First-principles data

formula	symmetry	system	functional	remark	result
Ba<sub>2</sub>YFeO<sub>5</sub>	#14	-	r2SCAN+U	-	highest magnetic moment on any atom 3.72 Bohr magnetons; saturation magnetisation μ_0M_s 0.00 T; energy of the lowest non-ferromagnetic order relative to the ferromagnetic state -3 meV per magnetic atom
Ag<sub>2</sub>HgGeTeS<sub>3</sub>	#8	-	r2SCAN	-	ρ 5.92 g/cm^3; E<sub>hull</sub> (compound itself excluded from the hull) 37 meV atom⁻¹; atomisation energy per atom 2.87 eV/atom
orthorhombic LuAlO<sub>3</sub> (120)	-	-	r2SCAN	-	specific surface energy 1.91 J m-2
Ba4GeSiS8	Pmc21	-	r2SCAN	-	average volume per atom 27.0 Å³/atom
ScTi	#187	-	r2SCAN+rVV10	-	E<sub>f</sub> 0.12 eV/atom
MgTe	#216	-	TDDFT on the F centre (PBE0, in an embedded cluster)	-	TDDFT mean energy of the F-centre absorption band 2.11 eV; position of the lowest-energy component of the F-center band from time-dependent DFT 2.11 eV; TD-DFT splitting of the F-centre absorption band 0.00 eV
Sr<sub>15</sub>Cu<sub>8</sub>InIr<sub>8</sub>O<sub>48</sub>	#1	-	r2SCAN+U	-	K<sub>0</sub> 125 GPa
AgZn2AlS4	I-42m	-	HSE06	-	hole Fermi surface complexity factor (HSE06) 1.3; smallest principal hole effective mass (HSE06) 1.30 m_0; HSE06-calculated hole mass m<sub>h</sub> along the highest-mass direction 1.58 m_0; minimum same-k energy spacing between the topmost valence band and the next near the valence band maximum in HSE06 0.05 eV; assured hole complexity factor calculated with the HSE06 hybrid functional 1.2; assured DOS mass m<sub>d</sub>* for holes from HSE06 1.47 m_0
Hf<sub>44</sub>PtB<sub>90</sub>	#65	-	PBEsol	-	calculated E<sub>g</sub> 0.00 eV
Li2PdP2O7	Imma	-	r2SCAN+rVV10	-	ρ 3.38 g/cm^3; E<sub>hull</sub> (compound itself excluded from the hull) 14 meV atom⁻¹; atomisation energy per atom 5.05 eV/atom
BaPtGa	#198	-	r2SCAN	-	E<sub>f</sub> -0.92 eV/atom
ordered In<sub>0.125</sub>Ga<sub>0.875</sub>Sb	#216	O<sub>i</sub> defect	r2SCAN+rVV10	-	change in cell volume induced by one extra oxygen atom 13.3 Å^3; change in total magnetic moment of the cell on adding one O atom 0.00 Bohr magnetons
Li<sub>2</sub>GeTe<sub>3</sub>	#12	-	r2SCAN+rVV10	with most of the surface rearranged	Wulff-averaged surface energy 0.11 J m-2; proportion of the equilibrium particle surface occupied by the dominant facet type 69 %; equilibrium crystal shape (ECS) flatness 1.14; elongation of the equilibrium crystal habit 1.61; particle sphericity from the Wulff construction 0.834; E<sub>f</sub> of a 5 nm nanoparticle -0.456 eV/atom
Mg<sub>2</sub>Be<sub>17</sub>	#166	-	r2SCAN+rVV10	-	E<sub>f</sub> 0.06 eV/atom
Zn<sub>26</sub>BeO<sub>27</sub>	#216	-	HSE06	-	ρ 5.63 g/cm^3; E<sub>hull</sub> (compound itself excluded from the hull) 25 meV atom⁻¹
BaCu<sub>2</sub>SnS<sub>4</sub> (10-11)	#152	-	r2SCAN+rVV10	may be polar	specific surface energy 0.65 J m-2